Simulation summary

A 2D slab of Ti2VSn2S10 (C2/m, #12) (1-layer-thick film) was studied in HSE06+D3(BJ), where its largest local spin magnetic moment μ_spin equals 1.066 μB.
Within SCAN0, the Mn(Li) defect (11-fold site) in Li4CaSb2 (R-3m, #166) (1 of 28 replaced) is found to have a largest local spin magnetic moment μ_spin of 4.414 μB.
Within HSE06 hybrid DFT, Ti4CrCN4 (R-3m) is found to have a largest local spin magnetic moment μ_spin of 2.472 μB.
Within HSEsol, Mn2Ag2AlS6 (010) (C2/m, #12) (10.1 Å thick) is found to have a largest local spin magnetic moment μ_spin of 3.681 μB.
Within PBEsol+SOC, Mn3Al9Si (P6_3/mmc, #194) (remark: doubtful: the moment doesn't fit the electron count, so bands are partly filled on this k-mesh) is found to have a largest local spin magnetic moment μ_spin of 1.160 μB and a magnitude of the largest atomic orbital magnetic moment of 0.014 μB.
NiGaSi2O6 (R3, #146) was studied in HSE06 hybrid DFT, where its largest local spin magnetic moment μ_spin equals 1.601 μB.
Zn substituting for Co (3-fold site) in Mn2Co21B6 (Fm-3m) (1 in 21) was studied in HSE06 hybrid DFT, where its largest local spin magnetic moment μ_spin equals 4.016 μB.
CsMnBiCl6 (P312, #149) was studied in DFT-LDA, where its largest local spin magnetic moment μ_spin equals 4.768 μB.
Ba2PoMnO6 (110) (Fm-3m, #225) (11.6 Å thick) was studied in HSE12 (remark: not the ground state), where its largest local spin magnetic moment μ_spin equals 2.881 μB.
quadruple perovskite YMn3Al4O12 was studied in r2SCAN meta-GGA (remark: not the ground state), where its largest local spin magnetic moment μ_spin equals 3.769 μB.
Within rVV10, the Al(Zn) defect in Cu2ZnSnO4 (Pmm2, #25) (1 of 4 replaced) is found to have a largest local spin magnetic moment μ_spin of 0.535 μB.
Within r2SCAN meta-GGA, a neutral Sr vacancy in Sr2LaTaO6 (P21/c) (40-atom cell) (remark: doubtful: two programs disagree under PBEsol) is found to have a largest local spin magnetic moment μ_spin of 0.613 μB.
H2MnOCl2 (Pnma, #62) was studied in HLE17, where its largest local spin magnetic moment μ_spin equals 4.642 μB.
ErSeO3Cl (010) (Pnma, #62) (6.9 Å thick) was studied in TASK, where its largest local spin magnetic moment μ_spin equals 2.884 μB.
Within GGA-PBEsol, CsCeS2 (R-3m, #166) is found to have a largest local spin magnetic moment μ_spin of 0.899 μB.
Na2AuCoO4 (010) (Amm2, #38) (5.4 Å thick) was studied in HSE06 hybrid DFT (remark: not the ground state), where its largest local spin magnetic moment μ_spin equals 1.745 μB.
CdVO3 (Pnma, #62) was studied in r2SCAN meta-GGA, where its largest local spin magnetic moment μ_spin equals 0.785 μB.
A neutral Se vacancy (site 3 of 4) in Hf3PtSe8 (C2/m) (36-atom cell) was studied in GGA-PBEsol, where its largest local spin magnetic moment μ_spin equals 0.000 μB.
Within r2SCAN meta-GGA, Mg2VO3 (Immm, #71) is found to have a largest local spin magnetic moment μ_spin of 2.283 μB.
Within HSE12, Tl2MnSnCl6 (R-3, #148) (remark: not the ground state) is found to have a largest local spin magnetic moment μ_spin of 4.620 μB.
Within GGA-PBEsol, Ru substituting for Fe in CuFeI4 (C2) (1 in 6) is found to have a largest local spin magnetic moment μ_spin of 3.434 μB.
Within DD-r2SCANH, the v(N)^0 defect in Al3BN2P2 (P-4m2, #115) (64-atom supercell) (remark: doubtful: the result may have an error that comes from the set-up or the analysis) is found to have a largest local spin magnetic moment μ_spin of 0.070 μB.
K4IrO4 (C2/m, #12) was studied in r2SCAN meta-GGA, where its largest local spin magnetic moment μ_spin equals 1.361 μB.
A 2D slab of VCl3 (P-31m, #162) (1-layer-thick film) was studied in r2SCAN+D3(BJ), where its largest local spin magnetic moment μ_spin equals 1.815 μB.